First-principles data

* a-InGaZnO4 at a low density of 5.24 g/cm³, O atom (of a hydroxyl; neighbours Zn at 1.97 Å (which has 4 O), Zn at 2.17 Å (4 O), In at 2.20 Å (5 O); H at 0.970 Å; 0.97 Å from the defect) at interstitial H (charge +1; as a hydroxyl; nearest metals Zn at 2.4 Å, In at 2.6 Å, Zn at 2.6 Å, Zn at 2.8 Å and In at 2.9 Å): LAK ΔSCF on r2SCAN geometries (remark: a learned potential made the glass; without the cell's charged background, about 0.2 eV higher per unit of positive charge) core-level O 1s binding-energy shift (relative to its element's mean in the defect-free film) 2.30 eV